First-principles data

CdMgGeSiO<sub>6</sub> [R3], (0001) in-plane biaxial strain of +3%, no out-of-plane cell relaxation | DFT-PBEsol | hole mass (harmonic mean over directions) 2.184 m_e | energy relative to the unstrained cell 26.43 meV/atom | mean in-plane stress, positive in tension 13.54 GPa
TiZrMg<sub>2</sub>O<sub>6</sub> [P4/mmm] | AM05 (remark: doubtful) | hole mass (harmonic mean over directions) 1.607 m_e